Computed values

- HfZrW$_2$Si$_2$ (#38): HSE06 calculated band gap 0.00 eV